Calculated properties

With r²SCAN, we obtain for a (10-10)-oriented surface of Mg6MnGa2 (P-62m) (20.8 Å thick film) (remark: not the ground state) a density of electronic states g(E) within roughly 0.2 eV on either side of the Fermi level of 0.479 states/eV per atom, a spin polarisation of the electronic states near the Fermi level of -23.37 % and a largest atomic spin magnetic moment of 4.195 Bohr magnetons.

Calculations on the neutral La vacancy (VLa) (next to 3 Au, 1 La and 12 Ni) in La3Ni8Au (Cm) (relative to the pure elements, supercell of 36 atoms) with r²SCAN (remark: doubtful: a label or description may not fit the structure that was computed) yield a ΔEf of 1.3 eV.